Calculated properties

When an O atom (in C2F3O2; bonded to C; accepting an H bond from O) of reacted CF3COOH (split into C2F3O2 (on Cu) and H (on O)) on bare Cu2O(111) (coverage 0.81 per nm²) is calculated with PBEsol ΔSCF on r2SCAN+rVV10 geometries (remark: its lab check passed, but had no case like this; another termination may be more stable; the surface is metastable, as it has a lower form; includes a rearrangement of the slab; other products may be lower; less sure, as electrons probably drifted into a level that the hole pulls down), the binding energy Eb of the oxygen 1s level with respect to the vacuum level of the surface without adsorbates (calibrated to one measured line) is 537.08 eV and the O 1s chemical shift referenced to the substrate's own O 1s line is 1.07 eV. When an O atom (neighbours Zn at 1.83 Å (which has 4 O), Zn at 1.87 Å (4 O), In at 2.08 Å (5 O)) in amorphous In-Ga-Zn oxide (In:Ga:Zn = 2:1:3) (defect-free, quenched sample 7, 1 eV broadening, energy scale calibrated to ZnO's measured peak) is calculated with r2SCAN with half a core hole (remark: such values missed their lab check; a learned potential made the glass), the photon energy at which the O K-edge absorption cross section first reaches 0.25 Mb is 531.64 eV, the E_centroid (O K-edge XAS, 528–548 eV) is 539.03 eV, the O K-edge XAS peak position (1st of 4 peaks) is 533.9 eV, the position of the 2nd of 4 oxygen K-edge absorption peaks is 537.1 eV, the O K-edge XANES peak position (peak 3 of 4) is 540.1 eV and the E_peak (O K-edge XAS, peak 4 of 4) is 543.6 eV. When an H on metal at an O vacancy holding one H (charge +1) in a-Ga-Zn-O (cation ratio Ga:Zn = 1:5) is calculated with HSE06 on r2SCAN geometries (remark: such values missed their lab check, which had only other elements; a learned potential made the glass; some sites include a lasting rearrangement of the glass), the mean abs(C_Q) for ²H over 22 sites is 0.063 MHz, the smallest ²H NMR quadrupolar coupling magnitude C_Q in a set of 22 sites is 0.038 MHz, the ²H nuclear quadrupole coupling constant C_Q (absolute value, maximum over 22 sites) is 0.095 MHz, the site-to-site variation in the absolute ²H quadrupole coupling constant C_Q (1σ, 22 sites) is 0.016 MHz, the average absolute quadrupolar coupling constant C_Q of H-2, 8 sites bonded to 1 Ga and 1 Zn is 0.075 MHz and the mean absolute value of C_Q(H-2) over the 8 sites bonded to 2 Zn is 0.061 MHz. When F on O's site next to Ti on Hf's site in monoclinic HfO2 (space group P21/c) (charge -1, spin 1, on the O site with 3 Hf at a mean 2.08 Å, about C1 symmetry, nucleus: O with 3 Hf at 2.09 to 2.21 Å and 1 Ti at 2.24 Å, 2.24 Å from the atom with the most spin) is calculated with DD-PBE0 on HSE06 geometries, the ¹⁷O isotropic hyperfine coupling constant is 1.13 MHz, the anisotropic ¹⁷O hyperfine coupling constant b (A∥ = a + 2b) is -1.29 MHz, the ¹⁷O NQCC is 0.31 MHz and the ∫(ρ↑ − ρ↓) dV over the atom's Voronoi cell is 0.041 electrons. When an O atom (bonded to 2 In and 2 Zn; 2.92 Å from the defect) at an O vacancy (charge 0; the missing O was bonded to 3 Zn; nearest metals Zn at 1.5 Å, Zn at 1.7 Å, Zn at 1.7 Å, Zn at 2.9 Å and Zn at 3.2 Å) in amorphous In-Zn oxide (In:Zn = 1:2) is calculated with DFT-r2SCAN (remark: such values missed their lab check; a learned potential made the glass), the oxygen-17 quadrupolar coupling C_Q is 4.40 MHz and the electric-field-gradient (EFG) asymmetry η is 0.78. We ran transition-state theory on RPBE//r2SCAN+rVV10 on the ligand transfer F* + SnCl4 → Cl* + SnFCl3, which hands Cl to a top In atom (originally bonded to 3 O and 3 F) on fluorinated bixbyite In2O3(111) with 3.4 F/nm² (cell area 1.78 nm²) (remark: r2SCAN+rVV10 missed its lab check on barriers; a higher saddle may lie on the way; the barrier may be largely the molecule's release from another site) and found that its log10 of the rate per vacant site in s⁻¹ for barrier crossing from the gas phase, 1 Torr and 250 °C is -12.2 and its log10 of the rate per vacant site in s⁻¹ for barrier crossing from the gas phase, 1 Torr and 350 °C is -10.2. We ran ωB97M-V//ωB97X-D3(BJ) on gaseous Pt(MeCp)(NH2)3 (remark: a ground state's spin is unsure) and found that its ground-state multiplicity is 1. We ran harmonic transition-state theory on RPBE//rev-vdW-DF2 on the reaction Rh(MeCp)(chd)* → Rh(cyclo[C(CH2)CHCHCHCH])(chd)* + H* on Rh(100) (chd: 1,3-cyclohexadiene) (remark: an adsorbed state has a lower form, perhaps behind a barrier; the reactant is unbound in this method, so this means little) and found that its log10 of the forward rate constant in s⁻¹ at 200 °C is 9.1, its log10 of the forward rate constant in s⁻¹ at 300 °C is 9.8 and its log10 of the forward rate constant in s⁻¹ at 400 °C is 10.2. We ran HISS on S_O near the amorphous HfO2/MoS2 monolayer heterointerface (1.4 Å into the amorphous HfO2 from interface 2, at a site bonded to 3 Hf, Fermi level at the VBM of monolayer MoS2, against orthorhombic S8 and O2 molecules) (remark: one site in one model; includes a wider rearrangement of the stack; its depth differs with its charge; not checked against measurements) and found that its E_form(q = +4) is -2.85 eV. We ran PBEsol on rescaled r2SCAN geometries on the bound F–vacancy pair, with the vacancy on the Zr site, in zirconium disilicide (ZrSi2) (space group Cmcm, no. 63) (F in a 1Si shell, host Si pushed off the lattice, vacancy formation included, source HF, product H2, removed Zr as the pure element) (remark: not checked against measurements) and found that its E_sol (no ZPE) is 4.46 eV and its solution energy including r2SCAN zero-point energy is 4.41 eV. We ran DFT-r2SCAN on an O atom (bonded to 3 In and 1 Zn; 3.14 Å from the defect) at interstitial H (charge +1; as a hydroxyl; nearest metals Ga at 2.3 Å, Ga at 2.6 Å, In at 2.7 Å, Zn at 3.2 Å and In at 3.2 Å) in amorphous 4:1:1 indium-gallium-zinc oxide (remark: such values missed their lab check; a learned potential made the glass) and found that its oxygen-17 quadrupolar coupling C_Q is -3.11 MHz and its electric-field-gradient (EFG) asymmetry η is 0.51. We ran DFT-r2SCAN on one nitrogen atom introduced into the amorphous W2C structure (in one cell, at the highest saddle of the easiest endless path, with nearby atoms C 1.84, W 2.05, W 2.07, W 2.11, W 2.13, W 2.59 Å away) (remark: a learned potential made the glass) and found that its imaginary vibrational wavenumber of the nitrogen atom in a frozen host matrix, lowest of three modes is 342 1/cm, its partial-Hessian vibrational frequency (only the N atom displaced, middle of three modes) is 574 1/cm and its N vib. freq. (highest of 3, fixed host) is 619 1/cm. When the aqueous cleavage of the Si-O bond of Si(OH)3-OGe(OH)3 (a cluster model of SiGe's oxide) by two HF (reactants plus 3 explicit H2O, preformed etchant complex conc. 1 M, associative mechanism) is calculated with ωB97M-V/SMD//B3LYP-D4 (remark: this method missed its lab check; the change with temperature is unreliable; a lower path may exist), the Gibbs free energy of activation ΔG‡ at 80 °C for the greatest climb from the reactants or any previously reached minimum is 64.0 kJ mol⁻¹ and the lg(k/s⁻¹) per bond from Eyring theory at 80 °C and c(preassociated etchant) = 1 mol/L is 3.4. When CH3CH2CH2C* dissociating to CH3CH2CHC* + H* on Al/Cu-terminated θ-CuAl2(101) is calculated with harmonic transition-state theory on r2SCAN+rVV10//rev-vdW-DF2 (remark: the same calculation in rev-vdW-DF2 missed its lab check on barriers), the log10 of the forward rate constant in s⁻¹ at 200 °C is 5.5, the log10 of the forward rate constant in s⁻¹ at 300 °C is 6.8, the log10 of the forward rate constant in s⁻¹ at 400 °C is 7.8 and the log10 of the reverse reaction rate per site in s⁻¹ at unit coverages and 300 °C is 5.2. When a Ca–Si defect pair (Ca(Ga)–Si(Ga)) in gallium nitride (GaN) (charge +1, spin 1/2, about C1 symmetry, nucleus: Ga with 4 N at 1.92 to 1.96 Å, 1.96 Å from the atom with the most spin) is calculated with PBEsol on HSE06 geometries, the nuclear quadrupole coupling constant (NQCC) of gallium-69 is 13.7 MHz and the ∫(ρ↑ − ρ↓) dV over the atom's Voronoi cell is -0.002 electrons. We ran PBE0-D3(BJ)/SMD//B3LYP-D4 on the aqueous cleavage of the Ge-Si bond of GeH(OH)2-SiH3 (a cluster model of SiGe) by HF with H3O⁺ (3 further explicit waters, etchant at 1 mol/L, its parts already together, an alternative to the lowest path found, associative path) (remark: this method missed its lab check; ωB97M-V's barriers for Ge and SiGe are far above those from measured etch rates) and found that its Gibbs free energy of activation ΔG‡ at 25 °C for the greatest climb from the reactants or any previously reached minimum is 178.4 kJ mol⁻¹. When Al migration in bulk fcc Ir is calculated with DFT-PBEsol (remark: the same calculation in r2SCAN missed its lab check), the excess energy of Al on a substitutional site over the most favorable Al configuration there is 0.00 eV and the relative stability of the Al_Ir–V_Ir pair (energy above the most stable Al state there) is 1.85 eV. We ran r2SCAN + harmonic transition-state theory on a regular near-interface Ge–Ge bond in GeO2/Ge(001) model 2 (0.0 Å into the Ge from interface 1, total charge +1, reaction: Ge-H-Ge → Ge-Ge + H on a nearby anion) (remark: one path at one site in one model; only H's modes are counted; no tunnelling; not checked against measurements) and found that its forward H/D kinetic isotope effect at 125 °C is 1.9 and its forward H/D kinetic isotope effect at 400 °C is 1.6. We ran HSE06 on r2SCAN geometries on an O atom (bonded to 4 Ga at 1.85 to 2.18 Å) in a-Ga-Zn-O (cation ratio Ga:Zn = 5:1) (pristine, quenched model 4) (remark: such values missed their lab check; a learned potential made the glass) and found that its oxygen-17 quadrupolar coupling C_Q is 4.25 MHz. When a single Mn adatom on monolayer MoTe2 is calculated with HSE06//r2SCAN+rVV10 (remark: the same calculation in r2SCAN+rVV10 missed its lab check on barriers; assumes that the spin changes freely along the path), the Ea for hopping along the fast-diffusion direction is 0.286 eV. When GaSb (F-43m) with P on 3.12% of the Sb sites (5.5×10²⁰ cm⁻³) (periodic array of neutral dopants, at the undoped r2SCAN+rVV10 lattice, no spin-orbit coupling) is calculated with LAK on r2SCAN geometries (remark: not checked against measurements), the energy separation of the L valley from the lowest conduction band minimum in the undoped crystal is 0.126 eV, the conduction valley shift (EL − Ec)_doped − (EL − Ec)_undoped is 0.041 eV, the Δ-valley energy at 0.81 Γ–X relative to the CBM (undoped) is 0.455 eV and the doping-induced shift of the conduction band valley at 0.81 of the way from Γ to X relative to the band edge is 0.072 eV. We ran rev-vdW-DF2 on an ordered monolayer of the phosphonic acid C8H19O3P (R-PO(OH)2 → RPO3H* + ½ H2, R = octyl) on theta-TaN(0001) terminated by Ta (4.48 molecules per square nanometre, with 1 in the computational cell) (remark: this kind of calculation missed its lab check; such tilts were far too large) and found that its tail tilt angle θ from the surface normal is 39 °. We ran ωB97X-D3(BJ) on gaseous Hf(OSiH2OSiH2(cyclo[CHCHCHCHCH]))(N(CH3)2)3 and found that its net dipole moment is 2.52 D. When the reaction Ga(CH3)3(g) → Ga(CH3)2* + CH3* (dissociative adsorption; Ga(CH3)2 goes to the As atom and CH3 to the Ga atom) at two bonded surface atoms (bare Ga and bare As) on clean GaAs(110) (ε∥ = −3.0%) (surface supercell of 1.27 nm²) is calculated with HSE06-D3(BJ)//r2SCAN+rVV10 (remark: not checked against measurements), the adsorption energy prior to reaction, negative for binding is -1.11 eV and the energy of the product relative to the separated reactants is -1.56 eV. We ran r2SCAN+rVV10 with HSE06 band edges on an interstitial Au atom (Au(i)) in indium antimonide (InSb) (chemical potentials referenced to the elemental phases) (remark: an unsure finite-size correction; a lower state may be missing; not checked against measurements) and found that its formation energy with the Fermi level at midgap is 0.93 eV and its energetically most favorable charge state, Fermi level halfway between VBM and CBM is 1 e. We ran r2SCAN+rVV10 on the etch step (*O)SiF3 + ClF3(g) → *OClF2 + SiF4(g) (ClF3 breaking the last Si-O back bond; once the site has reacted with 2 HF) on OH-terminated SiO2(101) (α-cristobalite, single silanols, 4.9 OH nm⁻²) (in-plane cell area of 1.63 nm²) and found that its outward surface dipole change per cell from before to after the step, with any gas-phase product removed is -0.14 e Å. When the reaction RhCl(CO)2* → RhCl(CO)* + CO* on Al/Rh-terminated RhAl(110) precovered with 11.9 H per nm² (A = 1.01 nm²) is calculated with optB88-vdW//rev-vdW-DF2 (remark: the same calculation in rev-vdW-DF2 missed its lab check on clean surfaces' barriers; the saddle has no imaginary mode on a rigid slab), the forward barrier Ea,fwd, referenced to the adsorbed reactant is 0.92 eV, the apparent activation barrier, referenced to the gas-phase reactant is -2.09 eV and the transition-state destabilization relative to the clean surface, both energies referenced to the gas (positive = less stable) is 1.02 eV. We ran DFT-HSE06 on a Si–vacancy defect pair (Si(C)–V(C)) in diamond (carbon) (charge +1, spin 1/2, about C2h symmetry, nucleus: C with 4 C at 1.54 to 1.56 Å, 2.49 Å from the atom with the most spin, mean of 2 alike) and found that its isotropic ¹³C hyperfine coupling constant is 6.90 MHz, its dipolar ¹³C hyperfine coupling constant T (A∥ = a_iso + 2T) is 2.23 MHz, its ∫(ρ↑ − ρ↓) dV over the atom's Voronoi cell is 0.015 electrons, its Ns↑ − Ns↓ in the atom's PAW sphere is 0.001 electrons and its l = 1 component of the spin population in the atom's PAW sphere is 0.011 electrons. When a Ga atom (bonded to 5 O; to 4 O without the defect; 3.22 Å from the defect) at interstitial H (charge -1; as H on metal; nearest metals In at 1.8 Å, Ga at 1.9 Å, In at 2.5 Å, Zn at 2.6 Å and In at 3.2 Å) in amorphous 2:3:1 indium-gallium-zinc oxide is calculated with DFT-r2SCAN (remark: not checked against measurements; a learned potential made the glass; usually not the lowest form at this charge; without the cell's charged background, about 0.2 eV higher per unit of positive charge; with the core hole its sign may differ), the Ga 1s binding energy shift without final-state effects, relative to the Ga average in the defect-free film is 0.04 eV and the Ga 1s binding energy shift in the initial-state approximation, relative to the same atom without the defect is -0.07 eV. We ran G0W0@ωB97X-D3(BJ)//ωB97X-D3(BJ) on gaseous Fe(CO)3(OH2) (name: aquatricarbonyliron) (remark: not checked against measurements) and found that its binding energy of occupied level 1 counted down from the HOMO, degenerate levels counted once is 6.9 eV, its binding energy of occupied level 2 counted down from the HOMO, degenerate levels counted once is 7.1 eV, its binding energy of occupied level 3 counted down from the HOMO, degenerate levels counted once is 7.6 eV, its binding energy of occupied level 4 counted down from the HOMO, degenerate levels counted once is 8.2 eV, its binding energy of occupied level 5 counted down from the HOMO, degenerate levels counted once is 8.5 eV and its binding energy of occupied level 6 counted down from the HOMO, degenerate levels counted once is 13.8 eV. We ran r2SCAN with a full core hole on an O atom (neighbours Ga at 1.85 Å (which has 4 O), In at 2.19 Å (6 O), In at 2.22 Å (4 O); 3.24 Å from the defect) at an O vacancy (charge 0; the missing O was bonded to 3 In and 1 Zn; nearest metals In at 1.9 Å, Zn at 1.9 Å, In at 2.1 Å, In at 3.2 Å and Zn at 3.5 Å) in amorphous 3:2:1 indium-gallium-zinc oxide (1 eV smearing, energy calibration from the experimental ZnO peak position) (remark: not checked against measurements; a learned potential made the glass; it may ionize in a larger cell) and found that its O K-edge σ_abs at peak 1 of 3 is 0.95 Mb, its σ_peak (O K-edge, 2nd of 3 peaks) is 0.87 Mb and its oxygen K-edge X-ray absorption cross section at peak 3 of 3 is 0.42 Mb. When a Nb–Sc defect pair (Nb(Zr)–Sc(Zr)) in baddeleyite (zirconia) (charge -1, spin 1/2, about C1 symmetry, nucleus: O with 1 Nb at 2.13 Å and 3 Zr at 2.16 to 2.28 Å, 2.13 Å from the atom with the most spin) is calculated with PBEsol on HSE06 geometries (remark: the sign means little, as η is near 1), the ¹⁷O NQCC is 1.09 MHz.